Computed values

formula  system  functional  remark  isotropic hyperfine constant A<sub>iso</sub> of ¹¹⁵In [MHz]  ¹¹⁵In A-tensor principal value (smallest by absolute value) [MHz]  principal hyperfine parameter A<sub>ii</sub> of ¹¹⁵In (second largest in magnitude) [MHz]  strongest principal hyperfine coupling to the indium-115 nucleus [MHz]
InGaZnO<sub>4</sub> in a low-density amorphous state at 5.24 g/cm³  In atom (neighbours O at 2.02, 2.06, 2.14, 2.18 and 2.31 Å; nearest metal Ga at 3.02 Å; 4.73 Å from the defect) at an O vacancy (charge +1; the missing O was bonded to 2 Ga and 1 Zn; nearest metals Ga at 1.8 Å, Zn at 2.1 Å, Ga at 2.7 Å, Zn at 3.1 Å and Zn at 3.6 Å)  LAK on r2SCAN geometries  not checked against measurements; a learned potential made the glass; the isotropic part lacks core polarization; this form is never the stable one in HSE06  39.1  36.8  37.6  42.7